First-principles data

crystal; symmetry; functional; result
NbNi2P2; P-3m1, #164; r²SCAN; "occupation n_4d per Nb atom 4.4; niobium 4d band centre (filled states only, Fermi level at zero) -3.18 eV; occupation n_3d per Ni atom 8.8; nickel 3d band centre (filled states only, Fermi level at zero) -2.62 eV; occupation n_3p per P atom 3.8; phosphorus 3p band centre (filled states only, Fermi level at zero) -5.05 eV"
YTi5; P-62m, #189; r²SCAN; "occupation n_4d per Y atom 2.5; yttrium 4d band centre (filled states only, Fermi level at zero) -1.53 eV; occupation n_3d per Ti atom 2.9; titanium 3d band centre (filled states only, Fermi level at zero) -1.16 eV"
LaNiIn3; Pnma, #62; r²SCAN; "occupation n_5s per In atom 1.1; indium 5s band centre (filled states only, Fermi level at zero) -5.57 eV; occupation n_5p per In atom 2.1; indium 5p band centre (filled states only, Fermi level at zero) -2.79 eV"
Cu2ZrGe; Cmcm; r²SCAN; "occupation n_3d per Cu atom 9.7; copper 3d band centre (filled states only, Fermi level at zero) -3.65 eV; occupation n_4d per Zr atom 3.2; zirconium 4d band centre (filled states only, Fermi level at zero) -2.61 eV; occupation n_4s per Ge atom 1.4; germanium 4s band centre (filled states only, Fermi level at zero) -9.60 eV"
PbLa2S4; I-42d, #122; r²SCAN; "occupation n_3p per S atom 4.7; occupied S 3p band center relative to the valence band maximum -1.77 eV"
FeAu5; C2/m, #12; r²SCAN; "occupation n_3d per Fe atom 6.5; iron 3d band centre (filled states only, Fermi level at zero) -3.23 eV; occupation n_5d per Au atom 9.7; gold 5d band centre (filled states only, Fermi level at zero) -4.50 eV"
CaGeSe2; P21/m, #11; r2SCAN+rVV10; "occupation n_4s per Ge atom 1.9; occupied Ge 4s band center relative to the valence band maximum -6.95 eV; occupation n_4p per Ge atom 1.9; occupation n_4p per Se atom 4.9; occupied Se 4p band center relative to the valence band maximum -2.75 eV"
YNpO4(OH)2; P-1, #2; r²SCAN; "occupation n_4d per Y atom 1.0; occupied Y 4d band center relative to the valence band maximum -2.85 eV; occupation n_6d per Np atom 1.7; occupied Np 6d band center relative to the valence band maximum -3.38 eV; occupation n_5f per Np atom 3.5; occupied Np 5f band center relative to the valence band maximum -2.10 eV"
Sr3Pa2PuP6; C2/m, #12; r2SCAN+rVV10; "occupation n_6d per Pa atom 3.0; occupation n_5f per Pa atom 1.6; protactinium 5f band centre (filled states only, Fermi level at zero) -1.84 eV; occupation n_6d per Pu atom 2.3; occupation n_5f per Pu atom 5.3; plutonium 5f band centre (filled states only, Fermi level at zero) -1.22 eV"
In3Ga4Sn; Pmmn, #59; r²SCAN; "occupation n_5s per In atom 1.2; indium 5s band centre (filled states only, Fermi level at zero) -4.79 eV; occupation n_5p per In atom 1.7; indium 5p band centre (filled states only, Fermi level at zero) -3.76 eV; occupation n_4s per Ga atom 1.2; gallium 4s band centre (filled states only, Fermi level at zero) -5.78 eV"
BaAuZn11; C2/m, #12; r²SCAN; "occupation n_5p per Ba atom 6.0; barium 5p band centre (filled states only, Fermi level at zero) -13.18 eV; occupation n_5d per Au atom 9.8; gold 5d band centre (filled states only, Fermi level at zero) -5.20 eV; occupation n_3d per Zn atom 10; zinc 3d band centre (filled states only, Fermi level at zero) -7.58 eV"
ZrCuGa2; P4/mmm, #123; r²SCAN; "occupation n_4d per Zr atom 3.4; zirconium 4d band centre (filled states only, Fermi level at zero) -2.26 eV; occupation n_3d per Cu atom 9.7; copper 3d band centre (filled states only, Fermi level at zero) -2.99 eV; occupation n_4s per Ga atom 1.1; gallium 4s band centre (filled states only, Fermi level at zero) -6.59 eV"
Li2CrHfS4; P2/m, #10; r²SCAN; "occupation n_3d per Cr atom 4.7; chromium 3d band centre (filled states only, Fermi level at zero) -2.31 eV; occupation n_5d per Hf atom 2.6; occupation n_3p per S atom 4.9; sulfur 3p band centre (filled states only, Fermi level at zero) -4.17 eV"
CaCu; Cmcm, #63; r²SCAN; "occupation n_3d per Cu atom 9.9; copper 3d band centre (filled states only, Fermi level at zero) -3.06 eV"
C7H15NO5; P21, #4; r2SCAN+rVV10; "occupation n_2p per C atom 2.7; occupied C 2p band center relative to the valence band maximum -4.85 eV; occupation n_1s per H atom 0.6; occupied H 1s band center relative to the valence band maximum -5.37 eV; occupation n_2p per O atom 4.8; occupied O 2p band center relative to the valence band maximum -3.00 eV"
ErPdTl; P-62m, #189; r²SCAN; "occupation n_6p per Tl atom 2.2; thallium 6p band centre (filled states only, Fermi level at zero) -2.36 eV"
NaAuSn; Pnma, #62; r²SCAN; "occupation n_5d per Au atom 9.7; gold 5d band centre (filled states only, Fermi level at zero) -4.87 eV; occupation n_5s per Sn atom 1.6; tin 5s band centre (filled states only, Fermi level at zero) -7.33 eV; occupation n_5p per Sn atom 3.0; tin 5p band centre (filled states only, Fermi level at zero) -2.86 eV"
Co3RhPt4; Pmma; r²SCAN; "occupation n_3d per Co atom 7.6; cobalt 3d band centre (filled states only, Fermi level at zero) -2.91 eV; occupation n_4d per Rh atom 8.3; rhodium 4d band centre (filled states only, Fermi level at zero) -3.03 eV; occupation n_5d per Pt atom 9.0; platinum 5d band centre (filled states only, Fermi level at zero) -3.82 eV"
IrP3O9; Cc, #9; r²SCAN; "occupation n_5d per Ir atom 7.0; occupied Ir 5d band center relative to the valence band maximum -2.00 eV; occupation n_3p per P atom 1.0; occupied P 3p band center relative to the valence band maximum -7.64 eV; occupation n_2p per O atom 4.8; occupied O 2p band center relative to the valence band maximum -5.36 eV"
Mn2Pd5Sb; Pbam; r²SCAN; "occupation n_3d per Mn atom 5.4; manganese 3d band centre (filled states only, Fermi level at zero) -3.50 eV; occupation n_4d per Pd atom 9.4; palladium 4d band centre (filled states only, Fermi level at zero) -3.34 eV; occupation n_5s per Sb atom 1.6; antimony 5s band centre (filled states only, Fermi level at zero) -10.62 eV"
La12Si5Bi; Immm, #71; r²SCAN; "occupation n_6s per Bi atom 1.6; bismuth 6s band centre (filled states only, Fermi level at zero) -10.93 eV; occupation n_6p per Bi atom 3.7; bismuth 6p band centre (filled states only, Fermi level at zero) -2.54 eV"
C16H13NO7Zn; P-1, #2; r2SCAN+rVV10; "occupation n_2p per C atom 2.6; occupied C 2p band center relative to the valence band maximum -5.18 eV; occupation n_2p per O atom 4.8; occupied O 2p band center relative to the valence band maximum -4.10 eV"
Ba2PtP3; P21/c, #14; r2SCAN+rVV10; "occupation n_5p per Ba atom 6.0; barium 5p band centre (filled states only, Fermi level at zero) -13.58 eV; occupation n_5d per Pt atom 9.1; platinum 5d band centre (filled states only, Fermi level at zero) -3.59 eV; occupation n_3p per P atom 4.0; phosphorus 3p band centre (filled states only, Fermi level at zero) -3.59 eV"
C13H14BrNO; P-1; r2SCAN+rVV10; "occupation n_2p per N atom 3.7; occupied N 2p band center relative to the valence band maximum -5.89 eV; occupation n_4p per Br atom 5.0; occupied Br 4p band center relative to the valence band maximum -2.92 eV"
Li4FeVTe2O12; P1, #1; r2SCAN+U; "occupation n_5p per Te atom 1.2; occupied Te 5p band center relative to the valence band maximum -5.62 eV; occupation n_2p per O atom 5.1; occupied O 2p band center relative to the valence band maximum -2.58 eV"
La3Cu2Al3; Cmcm, #63; r²SCAN; "occupation n_3p per Al atom 2.2; aluminum 3p band centre (filled states only, Fermi level at zero) -1.86 eV"
Ag4Te3Se2; C2/m, #12; r2SCAN+rVV10; "occupation n_4d per Ag atom 9.8; silver 4d band centre (filled states only, Fermi level at zero) -4.43 eV; occupation n_5s per Te atom 1.9; tellurium 5s band centre (filled states only, Fermi level at zero) -11.31 eV; occupation n_5p per Te atom 4.3; tellurium 5p band centre (filled states only, Fermi level at zero) -3.00 eV"
Ra3ThSe7; Imm2, #44; r2SCAN+rVV10; "occupation n_6d per Th atom 2.3; occupation n_5f per Th atom 0.7; occupied Th 5f band center relative to the valence band maximum -0.96 eV; occupation n_4p per Se atom 4.8; occupied Se 4p band center relative to the valence band maximum -1.67 eV"
TiOF2; P4/mmm, #123; r²SCAN; "occupation n_3d per Ti atom 1.8; occupied Ti 3d band center relative to the valence band maximum -3.37 eV; occupation n_2p per O atom 4.8; occupied O 2p band center relative to the valence band maximum -1.14 eV; occupation n_2p per F atom 5.5; occupied F 2p band center relative to the valence band maximum -3.97 eV"
K5AuO2Br2; Pbam, #55; r2SCAN+rVV10; "occupation n_4p per Br atom 5.7; occupied Br 4p band center relative to the valence band maximum -3.49 eV"
RaGeN2; Cmce; r²SCAN; "occupation n_4s per Ge atom 1.0; occupied Ge 4s band center relative to the valence band maximum -10.35 eV; occupation n_4p per Ge atom 1.3; occupied Ge 4p band center relative to the valence band maximum -3.66 eV; occupation n_2p per N atom 4.5; occupied N 2p band center relative to the valence band maximum -1.98 eV"
Ti4W2Si3C3; C2/c, #15; r²SCAN; "occupation n_2p per C atom 3.3; carbon 2p band centre (filled states only, Fermi level at zero) -4.68 eV"